Calculated properties

- tantalum (Ta) (space group Im-3m, no. 229), Y substitutional (Y_{Ta}), on 1 of 32 sublattice sites: r2SCAN+SOC (remark: doubtful: it includes the strain energy of another functional's geometry) substitutional energy 2.01 eV
- Cu4Zn5 (100) (space group I4/mmm, no. 139), 7.9 Å thick layer: SCAN+rVV10 (remark: doubtful: it includes the strain energy of another functional's geometry) surface formation energy 1.80 J/m²
- Ag8Au2In (100) (space group C2/m, no. 12), 14.2 Å thick layer: AM05 (remark: doubtful: it includes the strain energy of another functional's geometry) surface formation energy 1.34 J/m²
- In2Zr, (001) surface slab, thickness of about 14 Å, with substitution of the outermost In by Al: HISS D(E) averaged from about 0.2 eV below to about 0.2 eV above E_F 0.285 states/eV per atom
- Al2Co2Cu2HfTi (space group P-4m2, no. 115), neutral Hf vacancy defect (Vac_{Hf}), 32-site supercell: r2SCAN (remark: doubtful) average nearest-neighbor outward relaxation at the defect site -0.257 angstrom, largest displacement of a host atom 0.976 angstrom
- NiAs-type IrSn (space group P63/mmc), (110) surface, 10.4 Å film: r2SCAN+rVV10 (remark: doubtful: it includes the strain energy of another functional's geometry) surface formation energy 1.57 J/m²
- BaNb7O9 (space group P4/mmm, no. 123), vanadium at the Nb position (site 3 of 3), on 1 of 14 sublattice sites: PBEsol substitutional energy 0.20 eV
- Au3Hf2Rh (110) (space group P4mm, no. 99), 7.4 Å thick layer: HSE06 (remark: doubtful: it includes the strain energy of another functional's geometry) surface formation energy 1.48 J/m²
- Y2CdGe2 (space group P4/mbm): optB88-vdW D(E) averaged from about 0.4 eV below to about 0.4 eV above E_F 0.319 states/eV per atom
- Ag8ScZn2 (110) (space group C2/m, no. 12), 11.9 Å thick layer: PBEsol surface formation energy 1.37 J/m²
- CoNi2Te2 (space group Ibam, no. 72): HISS D(E) averaged from about 0.2 eV below to about 0.2 eV above E_F 0.322 states/eV per atom
- S4SnV (space group Pmn21, no. 31), two-dimensional crystal, 2-layer slab: rVV10 (remark: doubtful: the cells may differ in a second way, such as a distortion that only some of them made, so their differences needn't come from the stated change) D(E) averaged from about 0.2 eV below to about 0.2 eV above E_F 0.379 states/eV per atom
- GeInN2Ti4 (11-20) (space group P-6m2, no. 187), 4.5 Å thick layer: r2SCAN D(E) averaged from about 0.2 eV below to about 0.2 eV above E_F 0.668 states/eV per atom
- Br2HTl, (100) surface slab, thickness ≈ 7 Å, indices referred to the ordered cell: PBEsol IP 6.07 eV
- Fe11Ir4Mn (space group Pm-3m, no. 221): MACE-MPA-0 (machine-learned potential) compression modulus 171 GPa
- Ba2S6Th (100) (space group P42/nmc, no. 137), 8.2 Å thick layer: HSE06 surface formation energy 0.48 J/m²
- LaScTiIr2 (space group I-4m2), Lu substituting for Sc, 1 in 5: PET-OMAD-S (machine-learned potential) substitutional energy 0.41 eV
- Na4GaI5 (space group C2/m), (100) surface, 19.7 Å film: HISS electron affinity (EA) 1.94 eV
- CaV2B6 (space group Immm): MACE-MPA-0 (machine-learned potential) formation energy -0.55 eV atom⁻¹
- AcO6OsRb2 (110) (space group Fm-3m, no. 225), 9.2 Å thick layer: r2SCAN average nearest-neighbor distance ⟨d_NN⟩ 2.123 angstrom, distance between the top and bottom atomic planes of the slab 8.545 angstrom, closest atom–atom distance 1.767 angstrom
- AuI3Na (100) (space group C2/m, no. 12), 11.0 Å thick layer: WC (remark: doubtful: it includes the strain energy of another functional's geometry) surface formation energy 0.12 J/m²
- Au5Ta (110) (space group P4/mmm, no. 123), 6.2 Å thick layer: LDA D(E) averaged from about 0.2 eV below to about 0.2 eV above E_F 0.573 states/eV per atom
- barium metaniobate (BaNb2O6) (space group C2/m, no. 12), (010) slab, 7.8 Å thick layer: r2SCAN surface formation energy 0.71 J/m²
- Mg4NiO5 (100) (space group C2/m, no. 12), 4.3 Å thick layer: r2SCAN work function φ 4.26 eV
- MoSe3 (space group Cmcm): GFN1-xTB (tight binding) compression modulus 40 GPa
- Pd4Rh (10-11) (space group R-3m, no. 166), 4.7 Å thick layer: GAM (remark: doubtful: it includes the strain energy of another functional's geometry) surface formation energy 1.44 J/m²
- Au4Ta (space group C2/m, no. 12), Ti at the Ta position (Ti_{Ta}), on 1 of 6 sublattice sites: AM05 D(E) averaged from about 0.4 eV below to about 0.4 eV above E_F 0.677 states/eV per atom
- CaGe2Rh3 (space group P6/mmm, no. 191): PBEsol compression modulus 155 GPa
- Ag2I4KNa (space group I222, no. 23): HSE06 median optical transition energy E_med 7.303 eV
- Ba5In4Mg4 (101) (space group C2/m, no. 12), 14.1 Å thick layer: AM05 (remark: doubtful: it includes the strain energy of another functional's geometry) surface formation energy 0.71 J/m²
- TiSn3S3Se5 (space group Pm): HSE06+D3 unit-cell parameter a 6.215 angstrom, length of lattice vector b 7.427 angstrom, c-axis length 6.425 angstrom, mass per unit volume 5.011 g/cm³, average nearest-neighbor distance ⟨d_NN⟩ 2.551 angstrom, conventional unit-cell parameter β 90.46 °
- Ni2Pd (10-10) (space group P-3m1, no. 164), 4.5 Å thick layer: HSE06 (remark: doubtful) work function φ 4.43 eV